Hf2SSe2Te in P3m1 / PBE+D3(BJ) / bulk modulus: 35 GPa
InAlSc4N6 in C2 / DFT (PBE) / bulk modulus: 195 GPa